Computed values

At the HSE12 level, SnPb2MgSe4(010) surface in C2/m, #12 (4.2 Å film) shows a calculated band gap of 2.65 eV.
According to r2SCAN+rVV10, Ni2PdTi3 in P4/mmm, #123 has a volume of 13.9 Å³ per atom.
According to PET-MAD-S 1.6+D3(BJ) (machine-learned potential), a two-dimensional structure of beta-arsenic(III) telluride (3 layers) has a cleavage energy of 0.39 J/m².
According to PBEsol, RuMnCrSb(110) surface in F-43m, #216 (8.6 Å film) (remark: doubtful) has a density of states within about 0.2 eV of the Fermi level of 0.795 states/eV per atom and a largest spin moment on one atom of 3.343 μB.
According to HISS, Rh5Hf4Sc(110) surface in P4/mmm, #123 (4.6 Å film) has a calculated band gap of 0.00 eV.
At the r2SCAN+SOC level, a Si-on-Ge substitution in AgNiCaGe in P4/nmm, #129 (1 in 8) (remark: doubtful: it includes the strain energy of another functional's geometry) shows a substitution energy of -0.14 eV.
According to HISS, Ta5Sb4 in I4/m, #87 has a density of states within about 0.2 eV of the Fermi level of 0.330 states/eV per atom.
At the r2SCAN-L level, Fe2VNb in P4/mmm, #123 shows a net magnetic moment of 0.17 μB per atom.
According to PBEsol, a neutral vacancy on the Hf sublattice (site 2 of 3) in TiHf5N6 in P2/m, #10 (24-atom cell, from the pure elements) has a formation energy of 2.42 eV.
At the MACE-MPA-0+D3(BJ) (machine-learned potential) level, a two-dimensional structure of CdCa2I6 in P-31m, #162 (1 layer) shows a cleavage energy of 0.18 J/m².
According to N12, an In-on-Ti substitution in GaTi2N in P6_3/mmc, #194 (1 in 16) (remark: doubtful: it includes the strain energy of another functional's geometry) has a substitution energy of 3.87 eV.
According to r2SCAN, the (11-20) surface of La2ZnPtO6 in R-3 (8.5 Å film) has a calculated smallest direct gap of 0.983 eV.
According to HSE06, a slab model of the (10-11) surface of AlP3 (about 10 Å thick) has a calculated band gap of 1.18 eV.
At the PBEsol level, ordered Cs0.5Rb1.5TlCl5 in Pmm2, #25 shows a formation energy of -1.39 eV per atom.
According to HSE06, the (110) surface of TiNbCN in C2/m (7.8 Å film) (remark: doubtful: it includes the strain energy of another functional's geometry) has a surface energy of 2.33 J/m².
According to HSE06, Ru4WTa5(101) surface in P4/mmm, #123 (9.4 Å film) has a calculated band gap of 0.00 eV.
According to r2SCAN, a Br-on-B substitution in V3B2 in P4/mbm, #127 (1 in 12) has a density of states within about 0.4 eV of the Fermi level of 0.368 states/eV per atom.
According to PBEsol, UO2 in Fm-3m has a lattice constant a of 5.351 Å. As measured, UO2 (Fm-3m) has a = 5.47 Å (cubic).
According to LDA, a slab model of the (100) surface of rhodium monoarsenide (about 11 Å thick, with Zr for the outermost As) has a work function of 3.21 eV.
At the SevenNet-0 (machine-learned potential) level, Ni7W6 in R-3m, #166 shows a bulk modulus of 289 GPa.
At the PBEsol level, InPdRhY(110) surface in F-43m, #216 (9.4 Å film) shows a density of states within about 0.2 eV of the Fermi level of 0.537 states/eV per atom.
At the vdW-DF3-opt1 level, a Ni-on-Al substitution in AlWTi2 in P4/mmm, #123 (1 in 8) shows a density of states within about 0.4 eV of the Fermi level of 0.780 states/eV per atom.
At the r2SCAN+rVV10 level, MnSr2O3F in P4/nmm, #129 (remark: not the ground state) shows a net magnetic moment of 0.57 μB per atom.
According to PBEsol+DMFT, Mo3Ta in P4/nmm, #129 has a largest lasting moment of a d shell in the paramagnet of 0.063 μB and a largest instantaneous moment of a d shell of 1.752 μB.
At the HISS level, a two-dimensional structure of zirconium disulphide in R-3m, #166 (2 layers) shows a mean electron effective mass of 0.48 electron masses.
According to PBEsol, a neutral K self-interstitial in CuKSe in P6_3/mmc, #194 (24-atom cell, from the pure elements) has a formation energy of 2.66 eV.
At the SOGGA level, a neutral vacancy on the Sb sublattice (6-fold site) in Sb3Te2 in R-3m, #166 (65-atom cell) shows a density of states within about 0.4 eV of the Fermi level of 0.585 states/eV per atom.
At the rVV10 level, hcp elemental tin(11-20) surface (11.8 Å film) shows a work function of 4.24 eV. Experiment gives Sn (phase not stated) a work function of 4.42 eV (polycrystal, not well substantiated, contact potential difference).
According to HSE06, Ga6Zn3Au5Ag in C2/m, #12 (far pair) (remark: doubtful: it includes the strain energy of another functional's geometry) has an interaction energy of the pair (negative for attraction) of -0.008 eV.
At the r2SCAN level, Al5Mo in R-3c, #167 shows a density of states within about 0.4 eV of the Fermi level of 0.246 states/eV per atom.
At the PBEsol level, a sheet of HfMo2O8 shows an ionization potential of 8.83 eV.
According to r2SCAN+rVV10, Zn2Pb3S5(010) surface in C2/m, #12 (8.2 Å film) has a surface energy of 0.32 J/m².